First-principles data

| Formula | Symmetry | Case | Method | Remark | Substitution energy E_sub [eV] |
|---|---|---|---|---|---|
| Sr3Cu4As4 | #164 | La_Sr (site 2 of 2), 1-in-9 replacement | hybrid DFT (HSE06) | - | -1.21 |
| CdIn2Se4 | Fmm2 | Pb substituting for In (site 2 of 2), 1 in 8 | DFT (PBEsol) | doubtful: it relaxed to a cell whose proportions differ from the given one's by over 8% | 1.21 |
| HfNi2ZnAl4 | #139 | W_Hf, 1-in-4 replacement | hybrid DFT (HSE06) | - | 1.21 |
| Cu2HgSiSe2Te2 | #5 | Br_Te, 1-in-8 replacement | DFT (PBEsol) | doubtful | 0.19 |
| YPt2Ge | #62 | In_Ge, 1-in-8 replacement | vdW-DF-cx | doubtful: it includes the strain energy of another functional's geometry | 0.91 |
| Al2PAs | #146 | C_P (site 1 of 2), 1-in-8 replacement | DFT (PBEsol) | - | 2.18 |
| Ti3In | #223 | Mg_In, 1-in-8 replacement | MS-PBEl | doubtful: it includes the strain energy of another functional's geometry | 1.72 |
| Ru4Rh5 | #139 | Ni_Rh (next to 8 Rh and 4 Ru), 1-in-15 replacement | DFT (r2SCAN) | - | 0.36 |
| MgBi4O8 | #2 | F_O (next to 3 Bi), 1-in-16 replacement | SevenNet-l3i5 (machine-learned potential) | - | -2.09 |
| LaNb2Fe9 | C2/m | Ta substituting for Nb, 1 in 6 | BEEF-vdW | doubtful: it includes the strain energy of another functional's geometry | -0.19 |
| Ba4Nb2O9 | P63/m | Ta substituting for Nb, 1 in 4 | hybrid DFT (HSE06) | doubtful: it includes the strain energy of another functional's geometry | -0.63 |
| HfTi4C5 | #166 | W_Hf, 1-in-4 replacement | r2SCAN+SOC | - | 1.38 |
| Ba2CuO3 | #71 | N_O (next to 2 Cu), 1-in-15 replacement | DFT-LDA | doubtful: it includes the strain energy of another functional's geometry | 4.17 |
| Y6MnAs2 | #157 | Zn_As, 1-in-6 replacement | DFT (PBEsol) | - | 2.48 |
| Zr5ZnSn3 | #193 | In_Sn, 1-in-12 replacement | rVV10 | doubtful: it includes the strain energy of another functional's geometry | 0.75 |
| InGa3 | P4mm | Sn substituting for In, 1 in 8 | hybrid DFT (HSE06) | - | 0.10 |
| In3AlN3P | P3m1 | Sn substituting for In (next to 4 N), 1 in 12 | DFT (r2SCAN) | - | 1.06 |
| HgZn6Te7 | #1 | I_Te (site 1 of 7), 1-in-14 replacement | mBEEF | doubtful: it includes the strain energy of another functional's geometry | 1.02 |
| In4Ga3P6As | #44 | Sb_P (site 6 of 6), 1-in-12 replacement | AM05 | doubtful: it includes the strain energy of another functional's geometry | 0.66 |
| Cs2CdSnCl6 | #225 | Br_Cl, 1-in-18 replacement | r2SCAN+D3(BJ) | - | 0.33 |
| HfV3In2C2 | P3m1 | Mo substituting for V (site 3 of 3), 1 in 12 | r2SCAN+SOC | - | 0.60 |
| In3AsSb2 | #1 | Ga_In (next to 3 As, 2 In and 1 Sb), 1-in-18 replacement | DFT (r2SCAN) | doubtful: it includes the strain energy of another functional's geometry | 0.13 |
| Zn2SnSiN4 | #31 | Bi_Si, 1-in-4 replacement | DFT-LDA | doubtful: it includes the strain energy of another functional's geometry | 7.19 |
| FeAs4 | C2/m | C substituting for As (next to 3 As and 1 Fe), 1 in 24 | hybrid DFT (HSE06) | - | 3.43 |
| alpha′-Ag3In | #221 | Hg_In, 1-in-8 replacement | PET-OMat-S (machine-learned potential) | - | 0.22 |
| ZnTa2N4 | #141 | Li_Zn, 1-in-4 replacement | OFR2 | doubtful: it includes the strain energy of another functional's geometry | 0.44 |
| Sc3GaN4 | C2/m | Ge substituting for Ga, 1 in 4 | SevenNet-l3i5 (machine-learned potential) | - | 0.95 |
| Mo2PtAl9 | #146 | Ga_Al (site 3 of 5), 1-in-36 replacement | hybrid DFT (HSE06) | doubtful: the cells may differ in a second way, such as a distortion that only some of them made, so their differences needn't come from the stated change | 0.22 |
| Sc2Ni9Ga | #123 | Fe_Ni (site 3 of 4), 1-in-36 replacement | r2SCAN+rVV10 | doubtful: it includes the strain energy of another functional's geometry | 0.68 |
| FeGaGe | #70 | Sn_Ge, 1-in-12 replacement | hybrid DFT (HSE06) | doubtful: it includes the strain energy of another functional's geometry | 0.18 |
| Ba4SeTe3 | #47 | As_Te (site 2 of 2), 1-in-12 replacement | DFT (PBEsol) | - | 2.35 |
| Li2In2STe3 | #5 | I_Te (site 1 of 2), 1-in-12 replacement | WC | doubtful: it includes the strain energy of another functional's geometry | -0.02 |